Computed values

Crystal & Symmetry & Case & Theory & Remark & Result \\
\hline
monoclinic HfO2 & P21/c & interstitial H next to interstitial N, net spin 0 μB at charge 0 and 1 μB at charge -1 & HISS & a lower electronic state was found; one charge is never the lowest (negative U); the host also self-traps holes; such values missed their lab check & vertical luminescence energy for valence-band hole capture, initial defect charge -1 1.16 eV \\
reaction cymene* + O* → cyclo[C(CH(CH3)2)CHCHC(CH2)CHCH]* + OH* on Ru(0001) & - & cymene: p-cymene & rev-vdW-DF2 & - & d(C–H) at the transition state for the bond being cleaved 1.46 angstrom; H-O bond length in the transition state (forming bond) 1.39 angstrom; imaginary frequency of the transition state (magnitude, rigid slab) 1428 1/cm; net atomic Bader charges summed over the adsorbate in the transition state -1.08 e; ZPE correction to Ea,fwd -0.17 eV \\